Computed values

When H2 adsorbed on fluorinated monoclinic HfO2(001), with 7.6 bridging F per nm² (coverage 0.95 per nm², intact) is calculated with r2SCAN+rVV10 (remark: one of several forms of this termination; the surface is metastable, as it has a lower form), the shortest interfacial H-Hf bond, adsorbate H to substrate Hf is 2.46 Å and the maximum change in H–H bond length upon adsorption is 0.013 Å.